Calculated properties

With HSE06, we obtain for ordered Cu2ZnGeS2Te0.5Se1.5 (space group P1) an E_mix (ref. Cu2ZnGeS2Te2 and Cu2ZnGeS2Se2, both C2) of 6.455 meV per atom.
With r2SCAN+SOC, we obtain for ordered W0.5Mo0.5Pd2 (space group P4/mmm) a mean atomic volume of 15.0 Å^3/atom.
With PBEsol, we obtain for the Ba6IrO2 (0 1 0) surface (space group C2/m) (4.4 Å film) an electronic DOS in a window of about ±0.2 eV centered on the Fermi energy of 0.778 states/eV per atom.
Calculations on Ba4As2Se (space group Fd-3m) with PBEsol yield a formation enthalpy of -1.27 eV/atom.